DFT results

At the r2SCAN molecular dynamics level, the recoil ejection of Br from the surface of Br-modified Ge(100) (1.6 Br atoms/nm² added to the clean p(2×2) buckled-dimer surface) (outermost Br atom with 1 Br-Ge bond to the surface, 3.845 eV recoil along the outward surface normal, 1.28 nm² cell, 0 K, single trajectory) shows an upward displacement of the Br atom at 17.36 fs of 0.51 Å, an upward displacement of the Br atom at 38.43 fs of 1.04 Å, an upward displacement of the Br atom at 64.27 fs of 1.57 Å, an upward displacement of the Br atom at 91.04 fs of 2.00 Å and an upward displacement of the Br atom at 133.04 fs of 2.55 Å.